Simulation summary

When Br2Cl2GeNa2 in #65 is calculated with r2SCAN, the CBM effective mass is 0.55 m0.

When CdInGaSe2Te2 in C2 is calculated with r²SCAN+SOC, the CBM effective mass is 0.15 m0.